* CsErO2 in R-3m: GGA-PBEsol largest spin moment on one atom 2.853 μB
* TiAlO3 in Pnma: mTASK largest spin moment on one atom 1.006 μB
* Y2CoCuO6 in R-3: HSE largest spin moment on one atom 0.956 μB
* MnHg3Se4 in P-43m, FM ordering: HSE largest spin moment on one atom 4.440 μB